DFT results

Task: estimate the HSE06 result for the point defect Ru_B in cubic boron nitride (charge +1) (remark: from a small supercell, whose images affect the defect strongly).
Answer: onsite force constant Φii of the ruthenium atom along any direction 39.6 eV/Å²

Task: estimate the r2SCAN + Boltzmann transport result for clean Ru₂Al₃(110) surface (Os₂Al₃-type structure) (155 Å² surface cell) (remark: this method missed its lab check on pure metals).
Answer: diffuse scattering fraction 1 - p (0 for specular scattering) 0.419, direction-averaged (ρ − ρ_bulk)·d per surface of a thick film 21.34 μΩ cm nm, resistivity increase due to surface scattering times film thickness, per surface, for thick films carrying current along [1-10] 14.81 μΩ cm nm, resistivity increase due to surface scattering times film thickness, per surface, for thick films carrying current along [001] 27.85 μΩ cm nm, diffuse scattering fraction 1 - p before relaxation (0 for specular scattering) 0.433 and thickness-normalized surface resistivity contribution, Δρ·t per surface, thick film, hypothetical perfectly diffuse surface 50.95 μΩ cm nm

Q: What does B2GP-PLYP-D3(BJ)//ωB97X-D3(BJ) give for gaseous ZrCp(NMe2)⁻ (quartet, anion of: (cyclopentadienyl)(dimethylamido)zirconium) (remark: a ground state's spin is unsure)?
A: The ΔE_elec (doublet − quartet) is 0.03 eV.

Q: What does HSE06-D3(BJ)//r2SCAN+rVV10 give for H2O adsorbed on a full inhibitor layer of butylphosphonic acid (bound by BuPO3H2 + OH* → PC4H10O3* + H2O; 3.4 per nm²) on a-TiO₂ (4.1 OH/nm²) (1.46 nm² cell) (remark: r2SCAN+rVV10 missed its lab check on layers' densities and losses; one patch of a glass that a learned potential made)?
A: The molecular adsorption energy (negative if bound) is -0.60 eV.